LaCuNiGe2 (P4/nmm), (100) surface, 8.4 Å film
functional: DFT-PBEsol
DOS within ~0.2 eV of EF: 0.623 states/eV per atom

Hf4MoPd3 (P4/mmm), (110) surface, 11.5 Å film
functional: SOGGA
work function: 4.04 eV

Li2TlAsS4 (I-42m), (100) surface, 9.9 Å film
functional: HSE12+SOC
remark: doubtful: it includes the strain energy of another functional's geometry
surface energy γ: 0.24 J/m2

Ca2Ru3O8 (C2/m)
functional: DFT-HSE06
remark: doubtful: the run may have ended in a false, metastable or unconverged electronic or spin state
DOS within ~0.4 eV of EF: 0.054 states/eV per atom
spin polarisation of the electronic states near the Fermi level: -97.72 %
largest single-site spin moment (m_max): 0.649 Bohr magnetons

NbW2Ge2Si4 (I4mm)
functional: MACE-MPA-0 (machine-learned potential)
lowest Γ-point phonon frequency excluding acoustic modes (imaginary reported as negative): 91.76 cm^-1

BaMg4Ge2Si (P4/mmm), neutral Ge self-interstitial, 32-atom cell, from the pure elements
functional: DFT-HSE06
remark: doubtful: it includes the strain energy of another functional's geometry
formation energy: 1.50 eV

CuGaBr4 (I-4), Sn at the Ga position, 20% Sn
functional: r2SCANh
computed widest DOS gap near the Fermi level EF: 1.674 eV
computed E_gap (HOMO-LUMO): 0.875 eV
net spin magnetization integrated over the cell: 1 Bohr magnetons
largest single-site spin moment (m_max): 0.186 Bohr magnetons

SrCu2As2 (P4/nmm)
functional: HSE12s
DOS within ~0.2 eV of EF: 0.285 states/eV per atom

Ir2Ni12CuAg (Cmmm)
functional: BEEF-vdW
net spin moment: 0.53 μ_B/atom

Fe2Co5NiPd4 (Cm)
functional: DFT-HSE06
remark: doubtful: the cells may be in different spin or electronic states, so their differences needn't come from the stated change
net spin moment: 1.56 μ_B/atom

L21 TiCu2Al
functional: DFT-HSE06
DOS within ~0.4 eV of EF: 0.319 states/eV per atom

CaCu2P2 (P4/nmm), (100) surface, 4.0 Å film
functional: BEEF-vdW
DOS within ~0.2 eV of EF: 0.440 states/eV per atom

BaAuGe, (11-20) film, about 9 Å thick (on the ordered crystal's own axes), with La for the outermost Ba
functional: rVV10
work function: 3.89 eV

YMn6Sn6 (P6/mmm), Fe at the Mn position, 1 in 18
functional: r2SCAN+rVV10
DOS within ~0.4 eV of EF: 0.624 states/eV per atom
spin polarisation of the electronic states near the Fermi level: -40.20 %
net spin magnetization integrated over the cell: 61.16 Bohr magnetons
largest single-site spin moment (m_max): 3.811 Bohr magnetons

MoMnGaC (P-3m1)
functional: PET-OMat-S (machine-learned potential)
elastic tensor component C44: 108.2 GPa
Poisson's ratio from the Hill-averaged bulk and shear moduli: 0.293
longitudinal acoustic velocity (polycrystalline average): 6.149 km/s
vt (polycrystal): 3.325 km/s
θD from elastic constants: 478.6 K

TiNb3Co8 (P3m1), Ta substituting for Nb (next to 12 Co and 4 Nb), 1 in 9
functional: BEEF-vdW
DOS within ~0.4 eV of EF: 1.530 states/eV per atom
spin polarisation of the electronic states near the Fermi level: -14.56 %
net spin magnetization integrated over the cell: 16.62 Bohr magnetons
largest single-site spin moment (m_max): 1.128 Bohr magnetons

Ca2RhPd3Ge4 (P-4m2)
functional: vdW-DF3-opt1
elastic tensor component C33: 160.1 GPa
elastic tensor component C44: 39.70 GPa
Poisson's ratio from the Hill-averaged bulk and shear moduli: 0.353

TiPt5P (P4/mmm)
functional: SCAN+rVV10
DOS within ~0.4 eV of EF: 0.556 states/eV per atom

AgIn3 (P-6m2), (11-20) surface, 9.7 Å film
functional: SCAN+rVV10
computed Eg: 0.00 eV

Ag5Cu2 (I4/mmm), (101) surface, 11.3 Å film
functional: DFT-PBEsol
surface energy γ: 1.28 J/m2

AgAu2Sn (Cmc21)
functional: DFT-PBEsol
remark: doubtful: the cell and its end members may not have kept one structure
enthalpy of mixing ΔH_mix from the Cmcm end members Au3Sn and Ag3Sn: -11.89 meV atom⁻¹

MgZrIrAl (F-43m)
functional: DFT-HSE06
remark: doubtful: it includes the strain energy of another functional's geometry
heat of formation: -0.81 eV per atom

Mo4C3Si (Pmm2), neutral N at an interstitial site, 32-atom cell, from the pure elements
functional: DFT-PBEsol
formation energy: 1.62 eV

Zr2NbPd (P4/mmm), (110) surface, 7.1 Å film
functional: HISS
DOS within ~0.2 eV of EF: 0.961 states/eV per atom